crystal; symmetry; case; method; remark; defect formation enthalpy ΔH_f [eV]
MgCd3Sn2O6; Pm; neutral Sn vacancy (site 1 of 2), 24-atom cell, from the pure elements; SCAN+rVV10; doubtful: it includes the strain energy of another functional's geometry; 3.68